Calculated properties

GeBiSbSe4 (Pm), Pm order with 56% unlike pairs; r²SCAN (remark: doubtful: it includes the strain energy of another functional's geometry); formation energy from the elements: -0.28 eV atom⁻¹
barium vanadium manganese phosphide BaVMnP2 (I-4m2); r²SCAN (remark: doubtful: the cells may be in different spin or electronic states, so their differences needn't come from the stated change); formation energy from the elements: -0.96 eV atom⁻¹
magnesium scandium tin nitride MgSc2SnN4 (Pmm2); RPA@r2SCAN; formation energy from the elements: -1.14 eV atom⁻¹
barium titanium indium oxide BaTi2InO6 (Cm); r²SCAN; formation energy from the elements: -2.84 eV atom⁻¹
PbZrO3 (Amm2); vdW-DF; formation energy from the elements: -2.72 eV atom⁻¹
W2Mo2Se3Te5 (P3m1); rev-vdW-DF2; formation energy from the elements: -0.30 eV atom⁻¹
In2Al3As2Sb3 (Cm); optB88-vdW (remark: doubtful: it includes the strain energy of another functional's geometry); formation energy from the elements: -0.28 eV atom⁻¹
intermetallic Cs2MgPb (Cmcm); GGA-PBEsol; formation energy from the elements: -0.15 eV atom⁻¹